[PBEsol] ordered Hf0.25Ti0.5Zr0.25Se1.75Te0.25, nanosheet: ΔE_mix vs. isostructural 2D Hf3ZrSe7Te and 2D Ti3ZrSe7Te = 8.150 meV atom⁻¹